First-principles data

PET-OMAD-S+D3(BJ) (machine-learned potential) run on MgSc2HfO6 (#148) finished: shear modulus (Hill average) = 78.50 GPa, Young's modulus (Hill average) = 195.3 GPa, elastic constant C11 = 356.2 GPa, elastic constant C12 = 130.4 GPa, elastic constant C13 = 50.58 GPa, elastic constant C33 = 134.3 GPa
SevenNet-0 (machine-learned potential) run on Zr6Cr3Ir2Au (Cmmm) finished: shear modulus (Hill average) = 49.17 GPa, Young's modulus (Hill average) = 136.0 GPa, Poisson's ratio (Hill average) = 0.383, longitudinal speed of sound in a polycrystal = 5.088 km/s, transverse speed of sound in a polycrystal = 2.217 km/s, elastic Debye temperature = 285.7 K
PET-OMAD-S (machine-learned potential) run on NaAgS (P4/nmm) finished: shear modulus (Hill average) = 21.65 GPa, Young's modulus (Hill average) = 56.10 GPa, elastic constant C11 = 79.96 GPa, elastic constant C12 = 23.73 GPa, elastic constant C13 = 31.98 GPa, elastic constant C33 = 76.99 GPa
SevenNet-l3i5 (machine-learned potential) run on CrMo2Pt6Zn3 (#65) (remark: not the ground state) finished: shear modulus (Hill average) = 42.15 GPa, Young's modulus (Hill average) = 116.3 GPa, Poisson's ratio (Hill average) = 0.380, longitudinal speed of sound in a polycrystal = 3.826 km/s, transverse speed of sound in a polycrystal = 1.681 km/s, elastic Debye temperature = 229.4 K
PBEsol run on AgInCl3Br (#1) finished: shear modulus (Hill average) = 2.34 GPa, Young's modulus (Hill average) = 5.97 GPa, Poisson's ratio (Hill average) = 0.278, longitudinal speed of sound in a polycrystal = 1.452 km/s, transverse speed of sound in a polycrystal = 0.804 km/s
SevenNet-l3i5 (machine-learned potential) run on VPbO2 (#166) finished: shear modulus (Hill average) = 17.66 GPa, Young's modulus (Hill average) = 50.30 GPa, elastic constant C11 = 129.8 GPa, elastic constant C12 = 117.0 GPa, elastic constant C13 = 64.83 GPa, elastic constant C33 = 257.6 GPa
PBEsol run on Ca2SnSe2S2 (Pbam) finished: shear modulus (Hill average) = 28.81 GPa, Young's modulus (Hill average) = 73.14 GPa, highest zone-centre vibration of the computed cell = 291.1 cm⁻¹, energy of mixing from Ca2SnS4 and Ca2SnSe4 in the Pbam structure = -22.77 meV/atom, Poisson's ratio (Hill average) = 0.269, longitudinal speed of sound in a polycrystal = 4.665 km/s
MACE-MPA-0+D3(BJ) (machine-learned potential) run on Mg5Se2Te3 (#160) finished: shear modulus (Hill average) = 13.98 GPa, Young's modulus (Hill average) = 38.23 GPa, elastic constant C11 = 70.94 GPa, elastic constant C12 = 38.08 GPa, elastic constant C13 = 33.90 GPa, elastic constant C33 = 79.89 GPa
PET-OMAD-S (machine-learned potential) run on Mg2TaN3 (Cmc21) finished: shear modulus (Hill average) = 49.25 GPa, Young's modulus (Hill average) = 130.6 GPa, Poisson's ratio (Hill average) = 0.325, longitudinal speed of sound in a polycrystal = 5.774 km/s, transverse speed of sound in a polycrystal = 2.938 km/s, elastic Debye temperature = 415.1 K
SevenNet-l3i5 (machine-learned potential) run on TiWTaC3 (#44) finished: shear modulus (Hill average) = 132.4 GPa, Young's modulus (Hill average) = 347.4 GPa, Poisson's ratio (Hill average) = 0.312, longitudinal speed of sound in a polycrystal = 6.456 km/s, transverse speed of sound in a polycrystal = 3.376 km/s, elastic Debye temperature = 510.4 K
PBEsol run on NaGeAs (P63mc) finished: shear modulus (Hill average) = 23.51 GPa, Young's modulus (Hill average) = 58.18 GPa, elastic constant C11 = 91.19 GPa, elastic constant C12 = 20.76 GPa, elastic constant C13 = 17.80 GPa
PET-MAD-S 1.6 (machine-learned potential) run on AlNbO4 (aluminium niobate) (#109) finished: shear modulus (Hill average) = 113.6 GPa, Young's modulus (Hill average) = 291.1 GPa, elastic constant C11 = 425.3 GPa, elastic constant C12 = 59.32 GPa, elastic constant C13 = 150.7 GPa, elastic constant C33 = 436.9 GPa